Calculated properties

RPBE on r²SCAN geometries run on substitutional lithium on an tungsten site in a-W39Si23N38, avg. over sites (remark: not checked against measurements; a learned potential made the glass; some hops differ from the host atom's; sites were chosen for an easy hop of the host's atom) finished: vacancy binding energy, E_b, with a neighbouring W vacancy (positive if attractive) = -0.02 eV, activation energy of the vacancy hop relative to that of W itself (difference in barriers minus vacancy binding) = -1.20 eV